We ran HSE on V2GaC [P63/mmc] (remark: not checked against measurements; this method has a lower state, which isn't used) and found that its (ρ₀λ)_a, constant mean free path is 9.98 ×10⁻¹⁶ Ω m², its ρ₀λ product along c (constant mean free path approximation) is 20.7 ×10⁻¹⁶ Ω m² and its product of bulk resistivity and electron mean free path, averaged over current directions, with constant mean free path is 12.1 ×10⁻¹⁶ Ω m². When the third transition state in the aqueous cleavage of the Si-O bond of Si(OH)F2-OSi(OH)3 (a cluster model of SiO2) by water (helped by H3PO4) (3 further explicit waters, etchant at 1 mol/L, associative path; at this point: H transfer) is calculated with ωB97M-V/SMD//B3LYP-D4, the Wiberg bond index (WBI) for the Si-O bond to the departing group is 0.43, the IAO net charge q(Si) of the central atom is 1.98 e and the partial charge on the leaving oxygen from intrinsic atomic orbital analysis is -0.92 e. When Mg on Al's site in theta-Al2O3 [C2/m] (in its lowest form at each charge) is calculated with DD-r²SCAN (remark: not checked against measurements), the relaxation volume of the defect with charge +1, electron chemical potential at the VBM is 7.6 Å3 and the relaxation volume for q = +1, E_F at the CBM is 14.8 Å3. When an ordered alloy formed by replacing 1 out of every 2 Si atoms with Ge in Si [Fd-3m] (neutral SiGe cell of symmetry F-43m, in tension along [111], other stresses relaxed) is calculated with r²SCAN, the true stress σ at a tensile strain of 1% is 1.73 GPa, the true stress σ at a tensile strain of 2.5% is 4.26 GPa, the true stress σ at a tensile strain of 5% is 8.16 GPa, the true stress σ at a tensile strain of 7.5% is 11.5 GPa, the true stress σ at a tensile strain of 10% is 14.2 GPa and the true stress σ at a tensile strain of 12.5% is 16.2 GPa. When the Se_Ge defect in Ge (charge +1, 1 unpaired electron, no free-carrier scattering, 1e20 defects/cm³, 300 K, relaxation-time approximation) is calculated with PBEsol (partly with r²SCAN force constants) + T-matrix and Boltzmann transport (remark: the same calculation in r2SCAN missed its lab check on dopants that give free carriers; leaves out scattering by the defect's spin or reorientation; from a small supercell, whose images affect the defect strongly; the host's gap nearly or wholly closes in this functional; sensitive to a small gap between the defect's levels), the phonon frequency at 50% cumulative lattice thermal conductivity is 1.0 THz and the mean free path below which phonons carry 50% of the heat is 580 nm. When the first intermediate in the aqueous cleavage of the Ge-Si bond of GeH(SiH3)F-SiH3 (a cluster model of SiGe) by F⁻ (3 further explicit waters, etchant at 1 mol/L, associative path; at this point: adduct) is calculated with B3LYP-D4/C-PCM, the length of the Ge–Si bond to the leaving group is 2.389 Å. We ran HSE06 at r²SCAN's lattice on a N_O-C_O pair in cubic In2O3 (charge +3, C1 symmetry, local vibrational mode: the 2nd highest of 7) (remark: its lab check passed, but had no case like this) and found that its vibrational frequency in the harmonic approximation is 1270 1/cm. When the gas-phase dissociative ionization e⁻ + AlBr3(OMe2) → AlBr2(OMe2)⁺ + Br + 2 e⁻ is calculated with PBE0-D3(BJ)//ωB97X-D3(BJ) (remark: not checked against measurements), the reaction threshold energy from thermochemistry at 0 K is 10.37 eV. We ran ωB97M-V//ωB97X-D3(BJ) on the electron-induced heterolytic cleavage IrCl(CO)2 → Ir(CO)2⁺ + Cl⁻ in the gas phase (remark: not checked against measurements; a ground state's spin is unsure) and found that its reaction threshold energy from thermochemistry at 0 K is 8.68 eV. We ran CCSD(T) with measured sublimation enthalpies on the reaction Rh(acac)(cod)(g) + 24 H2O(g) → Rh(s) + 13 CO2(g) + 67/2 H2(g) (acac: acetylacetonate, cod: 1,5-cyclooctadiene) and found that its reaction enthalpy at 298 K is 10.75 eV. We ran RPBE on rescaled r²SCAN geometries on a pair of boron and oxygen interstitials in Cu [Fm-3m] (108-site supercell) (remark: not checked against measurements; the lone B has another site of nearly the same energy; only an order of magnitude, with no vibrational entropy) and found that its log10 of the equilibrium association constant K = [XY]/([X][Y]) in dilute solution at 100 °C (pair and free-solute concentrations per host atom) is 6.4 and its log10 of the equilibrium association constant K = [XY]/([X][Y]) in dilute solution at 400 °C (pair and free-solute concentrations per host atom) is 4.0. When the gas-phase dissociative ionization e⁻ + HfCl2(NMe2) → HfCl(NMe2)⁺ + Cl + 2 e⁻ is calculated with PBE0-D3(BJ)//ωB97X-D3(BJ) (remark: not checked against measurements), the reaction threshold energy from thermochemistry at 0 K is 11.70 eV. We ran scalar-relativistic Hartree-Fock on an isolated system of one neutral germanium atom and one neutral barium atom (lowest electronic state found, relative to the separate atoms) (remark: not checked against measurements) and found that its interaction energy ΔE_int at 2.2 Å is 2.727 eV, its interaction energy ΔE_int at 2.4 Å is 0.879 eV and its interaction energy ΔE_int at 2.6 Å is -0.439 eV. We ran harmonic transition-state theory on r²SCAN+rVV10//rev-vdW-DF2 on the reaction Ni(tmeda)Cl2* + BH2* → Ni(tmeda)Cl* + BH2Cl* on Ni(111) (tmeda: tetramethylethylenediamine) (remark: the same calculation in rev-vdW-DF2 missed its lab check on barriers; the path may rise further; the barrier may be far too high, as the path may not begin at the reactant's lowest pose; only an estimate, as no saddle converged) and found that its log10 k_fwd (s⁻¹ per site, unit coverages) at 200 °C is 9.1, its log10 k_fwd (s⁻¹ per site, unit coverages) at 300 °C is 9.7, its log10 k_fwd (s⁻¹ per site, unit coverages) at 400 °C is 10.0 and its 300 °C reverse rate constant per site at unit coverages, log10(k/s⁻¹) is 4.1. When the gas-phase dissociative electron attachment e⁻ + AlCpCl2 → AlCl2 + Cp⁻ is calculated with CCSD(T)//ωB97X-D3(BJ) (remark: not checked against measurements), the reaction threshold energy from thermochemistry at 0 K is 1.62 eV. When the aqueous cleavage of the Hf-O bond of Hf(OH)3-OAl(OH)2(H2O) (a cluster model of doped or mixed HfO2) by H2O2 (keeping its O-O bond) (3 further explicit waters, etchant at 1 mol/L, a path on which the metal first binds the new group) is calculated with ωB97M-V/SMD//B3LYP-D4 (remark: this method missed its lab check; includes the metal's uptake of water; the metal may hold too few waters; forms with a further bridge, which can be much lower, were left out), the ΔG(separated reactants → Int3, 25 °C) with the bond unbroken and a new metal-bound group other than H₂O is -88.6 kJ mol⁻¹, the free energy of the Hf–O bond-breaking transition state TS4 relative to the isolated reactants at 25 °C is -38.7 kJ mol⁻¹ and the relative Gibbs energy of the post-reaction complex (25 °C, separated reactants as zero) is -56.3 kJ mol⁻¹. We ran PBE0-D3(BJ)//ωB97X-D3(BJ) on the gas-phase dissociative ionization e⁻ + SnMe2(NH2) → SnMe2⁺ + NH2 + 2 e⁻ (remark: not checked against measurements) and found that its reaction threshold energy from thermochemistry at 0 K is 9.68 eV. When SiFI2 adsorbed on Ni-terminated δ-Ni2Si(100) (axes b < a < c) is calculated with r²SCAN+rVV10//rev-vdW-DF2 (remark: the same calculation in rev-vdW-DF2 missed its lab check; some starts fell apart, so it may be short-lived), the formation energy relative to HF(g), SiH4(g), HI(g) and H2(g) is -5.42 eV. We ran optB88-vdW//rev-vdW-DF2 on the reaction H2* + I* → HI* + H* on Al-terminated γ-TiAl(110) (remark: not checked against measurements) and found that its reaction energy for separately adsorbed reactants and products is 0.70 eV. When a TaN(001)/a-Al2O3/TaN(001) stack (interface 1) is calculated with GGA-PBEsol (remark: one small model of the interface; the same calculation in HSE06 failed its lab check on electron barriers), the hole barrier Φ_h (E_F to oxide VBM) is 3.54 eV. When an O atom (in O2; bonded to O, and to N of the surface) of reacted O2 (split into O (on N) and O (on Si)) on amorphous Si3N4 (NH2: 4.3 nm⁻², NH: 4.3 nm⁻²) (coverage 0.86 per nm²) is calculated with r²SCAN ΔSCF on r²SCAN+rVV10 geometries (remark: not checked against measurements; one small patch, and a learned potential made the glass; the surface is metastable, as it has a lower form; other products may be lower), the initial-state contribution to the oxygen 1s chemical shift from oxygen with 2 bonded hydrogen neighbours in H2O vapour is 1.42 eV. We ran rev-vdW-DF2 on the reaction Rh(CH3CH(CH2)CH3)F2* → Rh(CH3CH(CH2)CH3)F* + F* on Al/Rh-terminated RhAl(110) (remark: this method puts whole depositions too far uphill) and found that its reaction energy for separately adsorbed reactants and products is -0.17 eV. We ran transition-state theory on ωB97M-V//r²SCAN+rVV10 on the reaction C3H9Si* + H2 → C3H10Si + H* at a full inhibitor layer of (diethylamino)trimethylsilane (bound by SiMe3(NEt2) + H* → SiC3H9* + C4H11N; 0.7 per nm²) on methylated amorphous SiO2 (a model of SiOCH), with 2.8 Si-CH3 and 1.4 OH per nm² (1.45 nm² cell, gas at 10 Pa) (remark: r2SCAN+rVV10 missed its lab check on layers' densities and losses; one patch of a glass that a learned potential made; the slab may have a lower form) and found that its Arrhenius activation energy at 250 °C, relative to the adsorbed state is 2.73 eV, its base-10 logarithm of the unimolecular rate constant from the adsorbed state in s⁻¹ at 250 °C is -15.8, its log10(k_rev/s⁻¹) at 250 °C is -4.3, its Arrhenius activation energy for desorption of the gaseous product at 250 °C is 0.39 eV, its lg(k_des/s⁻¹) for gaseous product desorption, T = 250 °C is 12.0 and its log10 of the reaction probability per surface collision at 250 °C is -28.6. When F on O's site in amorphous Ga-Zn oxide (Ga:Zn = 5:1) (at an O site originally bonded to Ga at 1.81 Å, Ga at 1.87 Å, Ga at 1.96 Å, Fermi level at the conduction band minimum, against ½F2 and ½O2) is calculated with DD-PBE0 (remark: a learned potential made the glass; not checked against measurements; one site in one model), the energy required to form the defect in charge state +1 is 0.37 eV. When surface-adsorbed cyclo-CH(SiCl3)CHCHCHCH on Si-terminated, (10-11)-oriented hexagonal MoSi2 is calculated with rev-vdW-DF2 (remark: this method missed its lab check), the energy of adsorption (negative = exothermic) is -1.38 eV and the formation energy relative to HCl(g), SiH4(g), CH4(g) and H2(g) is 2.05 eV. When the wet-etch step in which aqueous F⁻ breaks the Si-Br bond of SiH2(SiH3)-Br (a model cluster for silicon previously etched with a halogen) (3 further explicit waters, etchant at 1 mol/L, associative path) is calculated with ωB97M-V/SMD//B3LYP-D4 (remark: this method missed its lab check), the electronic energy change on forming the reactant complex from the isolated reactants is -24.6 kJ mol⁻¹, the electronic energy ΔE of the addition intermediate referenced to the free reactants is -98.9 kJ mol⁻¹ and the electronic energy of the exit-channel complex relative to the separated-reactant asymptote is -118.2 kJ mol⁻¹. We ran RPBE//rev-vdW-DF2 on cyclic C(CHCH3)CHCH(O)CHCHCH adsorbed on the Mo(111) surface (remark: the same calculation in rev-vdW-DF2 missed its lab check) and found that its formation energy E_f with respect to gaseous CH4, H2O and H2 is 8.73 eV. We ran r²SCAN ΔSCF on r²SCAN+rVV10 geometries on a surface Si atom (bonded to 3 Co and 3 Si, and to O of the adsorbate; 0.1 Å below the adsorbate-free surface's top heavy atom) beside reacted CF3COOH (split into OH (on Co and Si) and C2F3O (on Co and Si)) on clean Si-Co-Si trilayer-terminated CoSi2(111) (coverage 0.91 per nm²) (remark: its lab check passed, but had no case like this; other products may be lower) and found that its Si 2p3/2 binding energy (referenced to the Fermi level, calibrated to one measured line) is 99.75 eV, its E_B(Si 2p3/2) − E_B(substrate Si 2p3/2) is 0.36 eV, its initial-state contribution to the substrate-referenced silicon 2p3/2 binding-energy shift is 0.30 eV and its Si 2p3/2 core-level shift from the substrate line (final-state part only) is 0.06 eV. When Ru(Me-amd)2(CO)2 adsorbed on Ru/Si-terminated CsCl-type RuSi(110) (Me-amd: N,N'-dimethylacetamidinate) is calculated with rev-vdW-DF2 (remark: this method missed its lab check on binding energies), the adsorption free energy in the harmonic approximation at 200 °C and 10 Pa is 0.54 eV, the adsorption free energy in the harmonic approximation at 300 °C and 10 Pa is 0.87 eV and the adsorption free energy in the harmonic approximation at 400 °C and 10 Pa is 1.19 eV. We ran r²SCAN+rVV10 on the polar Pca2₁ phase of ZrO2 with 6.25 cat.% Si ((001) film at -2% biaxial strain, one quasi-random Zr30Si2O64 cell, single domain, axis 1 the long one and 3 along the polarization as counted from fluorite) (remark: not checked against measurements) and found that its piezoelectric tensor element e31 is -0.92 C/m², its piezoelectric tensor element e32 is -1.92 C/m², its piezoelectric tensor element e15 is -0.11 C/m² and its piezoelectric tensor element e24 is 1.03 C/m². When the aqueous reaction in which the HO2⁻ anion oxidizes the silicon–germanium bond of the SiGe model cluster SiHF2-GeH3 (3 further explicit waters, etchant at 1 mol/L, multistep oxidation) is calculated with ωB97M-V/SMD//B3LYP-D4 (remark: this method missed its lab check; ωB97M-V's barriers for Ge and SiGe are far above those from measured etch rates), the free energy of activation ΔG_act (25 °C, max. rise from reactants or any prior minimum) is 38.8 kJ mol⁻¹ and the log10 k (Eyring, per bond, k in s⁻¹, 25 °C, 1 M etchant) is 6.0. When Cu substituting for one Si atom at a depth of 0.4 Å in Si-terminated TaSi2(10-12) is calculated with r²SCAN+rVV10 on rescaled rev-vdW-DF2 geometries (remark: the same calculation in rev-vdW-DF2 missed its lab check on pure metals), the substitutional formation energy E_form (Cu supplied by solid copper, Si removed to solid silicon) is 1.38 eV and the solute segregation energy (zero at the corresponding site 4.2 Å deep, negative where this site is more stable) is 0.02 eV.